DFT results

compound & case & functional & remark & result \\
\hline
a free-standing (100) film of 6 cation layers cut from polar orthorhombic (Pca21) ZrO2 & polar axis c, with 2 NH3 taken up on each face per 26 Å² cell & r²SCAN+rVV10 & not checked against measurements & average cation Bader charge in cation layer 1 from the surface (averaged over both surfaces) 2.63 e; average cation Bader charge in cation layer 2 from the surface (averaged over both surfaces) 2.67 e; average cation Bader charge in cation layer 3 from the surface (averaged over both surfaces) 2.68 e \\
polar o-phase (Pca21) HfO2 (001) film with 6 layers of metal ions and vacuum on both sides & polar direction [001], HF taken up on top and bottom (2 each per 26 Å² cell), faces identified by the polarization of the freshly cut slab & r²SCAN+rVV10 & not checked against measurements; the film left that phase as it relaxed, and what it became depends on the search & layer-averaged cation Bader charge (cation layer 1, numbered from the positive face of the polarisation) 2.71 e; layer-averaged cation Bader charge (cation layer 2, numbered from the positive face of the polarisation) 2.65 e; layer-averaged cation Bader charge (cation layer 3, numbered from the positive face of the polarisation) 2.65 e; layer-averaged cation Bader charge (cation layer 4, numbered from the positive face of the polarisation) 2.65 e; layer-averaged cation Bader charge (cation layer 5, numbered from the positive face of the polarisation) 2.65 e; layer-averaged cation Bader charge (cation layer 6, numbered from the positive face of the polarisation) 2.71 e \\
a free-standing (010) film of 2 cation layers cut from polar orthorhombic (Pca21) Hf0.5Zr0.5O2 & polar axis c, Hf and Zr in alternate planes, with 2 × (O replaced by 2 F) on each face per 27 Å² cell & r²SCAN+rVV10 & not checked against measurements; it may have no barrier to the lower form; only metastable & average cation Bader charge in cation layer 1 from the surface (averaged over both surfaces) 2.74 e \\